Computed values

Task: estimate the MEAM (force field) result for hcp titanium (applied [0001]–[11̄00] shear of +1.8%) (remark: without LO-TO splitting).
Answer: highest phonon wavenumber at q = 0 (without LO–TO splitting) 257 1/cm

Q: What does PET-MAD-S 1.6 (machine-learned potential) give for W₃TaTi₄C₄ (No. 8)?
A: The bulk elastic modulus is 225 GPa.

Task: estimate the r²SCAN result for a two-dimensional (2D) nanosheet of FeMnP₂Se₆ (remark: doubtful).
Answer: WF 5.1 eV

Q: What does MACE-MPA-0 (machine-learned potential) give for AlNbO4 (Pnc2) (-2.25% biaxial strain in the (100) plane)?
A: The lowest Γ-point phonon frequency excluding acoustic modes (imaginary reported as negative) is 139.0 1/cm.

Task: estimate the PBEsol result for Li8GeO6 (R-3).
Answer: theoretical band-gap energy 4.2 eV

Q: What does PBEsol give for Ga₄Sb₃As (No. 215) (remark: doubtful: it includes the strain energy of another functional's geometry)?
A: The heat of formation is -0.2 eV atom⁻¹.

Task: estimate the LDA+U result for HfTiO₄ (hafnium titanate) (No. 119) (-1% biaxial strain parallel to (001)).
Answer: cell volume per atom 12 A^3/atom

Task: estimate the r²SCAN result for Sn₂NiCu₃Ag₂ (No. 6) (uniaxial strain ∥ [001]: +1%).
Answer: electronic DOS in a window of about ±0.2 eV centered on the Fermi energy 0.334 states/eV per atom